Calculated properties

* NZP-type RbZr2(PO4)3: r2SCAN + SOC valence-band spin splitting Δv 0.00 meV, coefficient α of the SOC-induced valence-band spin splitting 0.00 eV Å, spin splitting of the conduction band 0.00 meV, CB spin-splitting coefficient α 0.00 eV Å
* CsRb3Ag2Sb2 in Pm: r2SCAN + SOC valence-band spin splitting Δv 5 meV, spin splitting of the conduction band 0.00 meV, CB spin-splitting coefficient α 0.11 eV Å